Calculated properties

Task: estimate the DFT-PBE result for spinel cadmium chromite (spins ferromagnetic).
Answer: largest single-site spin moment (m_max) 3.109 Bohr magnetons

Q: What does DFT-PBEsol give for γ-germanium nitride (Fd-3m, no. 227)?
A: The unit cell dimension a is 8.231 angstrom, the theoretical density is 6.524 g/cc and the ⟨d_NN⟩ is 1.925 angstrom.
Measurements on it find a = 8.213 Å (γ, spinel) and a density of 6.57 g/cm³ (γ, spinel).